Computed values

When MnPt7 (Fm-3m) is calculated with DFT-r2SCAN (remark: not the ground state), the ρ is 19.40 g/cm³, the mean nearest-neighbour distance is 2.780 Å, the unit cell dimension a is 7.864 Å and the average Pt-site bond length (12 nearest neighbors) is 2.780 Å.

When HfZr3O8 (C222) is calculated with DFT-PBEsol, the heat of formation is -3.49 eV per atom.

We ran PET-MAD-S 1.6 (machine-learned potential) on In<sub>2</sub>SrBa<sub>2</sub>P<sub>4</sub> (C2/m) and found that its heat of formation is -1.02 eV per atom.

When Au<sub>2</sub>ScInSi<sub>2</sub> (P-6m2) is calculated with PET-OMAD-S (machine-learned potential), the elastic modulus C<sub>44</sub> is 37.30 GPa, the polycrystalline Poisson's ratio ν (Hill average) is 0.295, the polycrystalline P-wave velocity is 4.156 km s⁻¹, the transverse elastic wave velocity in the polycrystal is 2.241 km s⁻¹ and the θ<sub>D</sub> from elastic constants is 284.4 K.

When PrKS<sub>2</sub> (R-3m) is calculated with DFT-HSE06 (remark: doubtful), the calculated E<sub>gap</sub> is 2.54 eV.

We ran PET-OMAD-S (machine-learned potential) on Mo<sub>3</sub>Ti (P4/mmm) and found that its Voigt–Reuss–Hill shear modulus is 59.05 GPa, its polycrystalline Young's modulus (Hill) is 162.2 GPa, its elastic modulus C<sub>11</sub> is 285.7 GPa, its elastic modulus C<sub>12</sub> is 198.5 GPa, its elastic modulus C<sub>13</sub> is 151.9 GPa and its elastic modulus C<sub>33</sub> is 338.2 GPa.

When ordered Mg<sub>0.5</sub>Cd<sub>0.5</sub>Te<sub>0.5</sub>S<sub>0.5</sub> (Cm) is calculated with r²SCAN0, the volume per atom is 28.3 Å³ per atom.

We ran DFT-r2SCAN on ordered Sn<sub>0.5</sub>Ge<sub>0.25</sub>Si<sub>0.25</sub> (C2) and found that its heat of formation is 0.07 eV per atom.